Crystal & Space group & Case & Theory & Result \\
\hline
Ca3Cu2Si2 & Immm & - & r²SCAN & mean atomic volume 22.9 Å^3/atom \\
Hf4Hg4N3 & P-6m2, No. 187 & - & r²SCAN & mass density 13.74 g/cm^3; formation energy ΔEcp relative to the most competing phases 85 meV/atom; energy of cohesion 4.79 eV/atom; density of states at the Fermi energy 0.33 per eV per atom \\
LiAlSi & F-43m & (110) surface & r2SCAN+rVV10 & vacuum work function 3.95 eV \\
IrLaSiSnZn & P4/nmm, No. 129 & - & r²SCAN & net magnetization 0.00 Bohr magnetons per atom \\
NiV & P4/mmm, No. 123 & (1 0 1) surface plane, NM calculation & PBE & vacuum work function 4.81 eV \\
KNaGdTaO5 & P4/nmm & - & r²SCAN & mass density 6.05 g/cm^3; formation energy ΔEcp relative to the most competing phases -12 meV/atom; energy of cohesion 6.09 eV/atom \\
AsNV3 & Cmcm, No. 63 & compare: mixture & PBEsol & volume calculated with the PBEsol functional 11.57 Å^3/atom; E_f (PBEsol) -0.878 eV/atom; highest PBEsol on-site magnetic moment 0.00 μ_B \\
La4NiN & Cmcm & - & r²SCAN & mass density 6.60 g/cm^3; energy of cohesion 4.77 eV/atom; density of states at the Fermi energy 0.705 per eV per atom \\